Computed values

With RPBE on rescaled rev-vdW-DF2 geometries, we obtain for Ru in place of one Si atom in the top plane of the Si-terminated hexagonal MoSi2(10-11) surface (remark: the same calculation in rev-vdW-DF2 missed its lab check on pure metals; metastable, as a structure with a displaced host atom lies lower) a substitution energy (Ru taken from solid Ru, Si returned to solid Si) of 1.53 eV and a segregation energy (from the like site 4.5 Å deep, negative if this site is favored) of -0.52 eV.